Simulation summary

interfacial Ge dangling bond (Si₂Ge back-bonds) at SiO$_2$ on unstrained Si$_{0.25}$Ge$_{0.75}$(001), depth in Si$_{0.25}$Ge$_{0.75}$ = 0.9 Å, relative to interface 1; HSE06 (remark: one site in one model; this method failed its lab check on Si and SiC); vertical trap level above E$_V$ of Si$_{0.25}$Ge$_{0.75}$, charge state 0 → -1 0.74 eV; E(q = -1, geometry of q = 0) − E(q = -1, relaxed geometry) 0.53 eV; vertical trap level above E$_V$ of Si$_{0.25}$Ge$_{0.75}$, charge state -1 → 0 -0.29 eV; E(q = 0, geometry of q = -1) − E(q = 0, relaxed geometry) 0.50 eV; offset ΔQ of the potential energy minima in the configuration coordinate diagram, 0/-1 4.9 amu^½ Å